[G0W0 from r2SCAN] Ga3 K1 (I-4m2, tetragonal): least direct gap by G0W0 from r2SCAN = 0.73 eV, excess of the least direct gap over the band gap by G0W0 from r2SCAN = 0.11 eV
[G0W0 from r2SCAN] bastnäsite-type yttrium carbonate fluoride: least direct gap by G0W0 from r2SCAN = 8.12 eV, excess of the least direct gap over the band gap by G0W0 from r2SCAN = 0.02 eV
[G0W0 from r2SCAN] Na2SiO3 (disodium metasilicate) (Cmc21, orthorhombic): least direct gap by G0W0 from r2SCAN = 7.83 eV, excess of the least direct gap over the band gap by G0W0 from r2SCAN = 0.33 eV
[G0W0 from r2SCAN] Ag1 Ga1 Se1 Te1 (Cc, monoclinic), start: r²SCAN: least direct gap by G0W0 from r2SCAN = 1.35 eV, excess of the least direct gap over the band gap by G0W0 from r2SCAN = 0.00 eV
[G0W0 from r2SCAN] Cd1 Hg1 Si1 Te4 (P-421m, tetragonal), start: r²SCAN: least direct gap by G0W0 from r2SCAN = 2.04 eV, excess of the least direct gap over the band gap by G0W0 from r2SCAN = 0.00 eV
[G0W0 from r2SCAN] YOBr (P4/nmm): least direct gap by G0W0 from r2SCAN = 6.78 eV, excess of the least direct gap over the band gap by G0W0 from r2SCAN = 0.00 eV
[G0W0 from r2SCAN] LiBe3AlS5 (P1): least direct gap by G0W0 from r2SCAN = 5.36 eV, excess of the least direct gap over the band gap by G0W0 from r2SCAN = 0.37 eV
[G0W0 from r2SCAN] As3 H7 O18 Si1 Ta2 (P1, triclinic): least direct gap by G0W0 from r2SCAN = 6.78 eV, excess of the least direct gap over the band gap by G0W0 from r2SCAN = 0.03 eV
[G0W0 from r2SCAN] Ba1 H4 Na1 Rb1 (I4mm, tetragonal), start: r²SCAN: least direct gap by G0W0 from r2SCAN = 5.65 eV, excess of the least direct gap over the band gap by G0W0 from r2SCAN = 0.11 eV
[G0W0 from r2SCAN] Ga1 In1 Se3 (Cc, monoclinic): least direct gap by G0W0 from r2SCAN = 2.07 eV, excess of the least direct gap over the band gap by G0W0 from r2SCAN = 0.00 eV
[G0W0 from r2SCAN] Na3 O12 P1 Si2 Ti2 (Cc, monoclinic): least direct gap by G0W0 from r2SCAN = 5.77 eV, excess of the least direct gap over the band gap by G0W0 from r2SCAN = 0.03 eV
[G0W0 from r2SCAN] NaSi2P3 (Cmc21), start: r²SCAN: least direct gap by G0W0 from r2SCAN = 2.33 eV, excess of the least direct gap over the band gap by G0W0 from r2SCAN = 0.04 eV